Calculated properties

amorphous Ga-Zn-O with Ga:Zn = 1:5, 60 Zn atoms, defect-free, quenched sample 2
functional: r2SCAN with semicore states
remark: such values missed their lab check; a learned potential made the glass
overall mean magnitude of the ⁶⁷Zn NMR quadrupolar coupling C_Q: 23.2 MHz
mean absolute value of C_Q (e²qQ/h) for ⁶⁷Zn in the 4 ZnO3 polyhedra: 55.2 MHz
mean absolute value of C_Q (e²qQ/h) for ⁶⁷Zn in the 50 ZnO4 polyhedra: 21.4 MHz
mean absolute value of C_Q (e²qQ/h) for ⁶⁷Zn in the 6 ZnO5 polyhedra: 17.2 MHz

a-InGaZnO (In:Ga:Zn = 2:2:1), 14 Zn atoms, defect-free, quenched sample 4
functional: HSE06 on r2SCAN geometries
remark: such values missed their lab check; a learned potential made the glass
overall mean magnitude of the ⁶⁷Zn NMR quadrupolar coupling C_Q: 18.4 MHz
mean absolute value of C_Q (e²qQ/h) for ⁶⁷Zn in the 8 ZnO4 polyhedra: 18.9 MHz
mean absolute value of C_Q (e²qQ/h) for ⁶⁷Zn in the 6 ZnO5 polyhedra: 17.9 MHz

a-InGaZnO4 cooled at a rate of 270 × 10¹² K/s, 24 Zn atoms, defect-free, quenched sample 7
functional: r²SCAN
remark: such values missed their lab check; a learned potential made the glass
overall mean magnitude of the ⁶⁷Zn NMR quadrupolar coupling C_Q: 19.1 MHz
mean absolute value of C_Q (e²qQ/h) for ⁶⁷Zn in the 15 ZnO4 polyhedra: 21.3 MHz
mean absolute value of C_Q (e²qQ/h) for ⁶⁷Zn in the 7 ZnO5 polyhedra: 14.0 MHz

amorphous In-Zn-O with In:Zn = 1:1, defect-free
functional: r2SCAN with semicore states
remark: such values missed their lab check; a learned potential made the glass
mean size of the quadrupole coupling C_Q of ⁶⁷Zn (highest of 4 quenched samples): 23.0 MHz
scatter (1σ) of the mean size of the quadrupole coupling C_Q of ⁶⁷Zn (over 4 quenched samples): 1.6 MHz

a-InGaZnO (In:Ga:Zn = 5:1:3), 24 Zn atoms, defect-free, quenched sample 2
functional: r2SCAN with semicore states
remark: such values missed their lab check; a learned potential made the glass
overall mean magnitude of the ⁶⁷Zn NMR quadrupolar coupling C_Q: 22.1 MHz
mean absolute value of C_Q (e²qQ/h) for ⁶⁷Zn in the 17 ZnO4 polyhedra: 24.8 MHz
mean absolute value of C_Q (e²qQ/h) for ⁶⁷Zn in the 7 ZnO5 polyhedra: 15.6 MHz

a-InGaZnO (In:Ga:Zn = 5:1:6), defect-free
functional: r2SCAN with semicore states
remark: such values missed their lab check; a learned potential made the glass
mean size of the quadrupole coupling C_Q of ⁶⁷Zn (highest of 4 quenched samples): 21.5 MHz
scatter (1σ) of the mean size of the quadrupole coupling C_Q of ⁶⁷Zn (over 4 quenched samples): 0.3 MHz
mean size of the quadrupole coupling C_Q of ⁷¹Ga (mean over 4 quenched samples): 19.2 MHz
mean size of the quadrupole coupling C_Q of ⁷¹Ga (lowest of 4 quenched samples): 17.3 MHz
mean size of the quadrupole coupling C_Q of ⁷¹Ga (highest of 4 quenched samples): 20.1 MHz
scatter (1σ) of the mean size of the quadrupole coupling C_Q of ⁷¹Ga (over 4 quenched samples): 1.3 MHz

a-InGaZnO (In:Ga:Zn = 4:2:3), 24 Zn atoms, defect-free, quenched sample 1
functional: r2SCAN with semicore states
remark: such values missed their lab check; a learned potential made the glass
overall mean magnitude of the ⁶⁷Zn NMR quadrupolar coupling C_Q: 20.0 MHz
mean absolute value of C_Q (e²qQ/h) for ⁶⁷Zn in the 18 ZnO4 polyhedra: 20.0 MHz
mean absolute value of C_Q (e²qQ/h) for ⁶⁷Zn in the 5 ZnO5 polyhedra: 13.8 MHz

a-InGaZnO (In:Ga:Zn = 1:1:2), defect-free
functional: LAK on r2SCAN geometries
remark: such values missed their lab check; a learned potential made the glass
mean size of the quadrupole coupling C_Q of ⁶⁷Zn (highest of 6 quenched samples): 24.0 MHz
scatter (1σ) of the mean size of the quadrupole coupling C_Q of ⁶⁷Zn (over 6 quenched samples): 1.3 MHz
mean size of the quadrupole coupling C_Q of ⁷¹Ga (mean over 6 quenched samples): 15.6 MHz
mean size of the quadrupole coupling C_Q of ⁷¹Ga (lowest of 6 quenched samples): 13.4 MHz
mean size of the quadrupole coupling C_Q of ⁷¹Ga (highest of 6 quenched samples): 17.0 MHz
scatter (1σ) of the mean size of the quadrupole coupling C_Q of ⁷¹Ga (over 6 quenched samples): 1.3 MHz

a-InGaZnO (In:Ga:Zn = 3:1:2), 24 Zn atoms, defect-free, quenched sample 6
functional: r²SCAN
remark: such values missed their lab check; a learned potential made the glass
overall mean magnitude of the ⁶⁷Zn NMR quadrupolar coupling C_Q: 18.0 MHz
mean absolute value of C_Q (e²qQ/h) for ⁶⁷Zn in the 15 ZnO4 polyhedra: 20.7 MHz
mean absolute value of C_Q (e²qQ/h) for ⁶⁷Zn in the 7 ZnO5 polyhedra: 13.5 MHz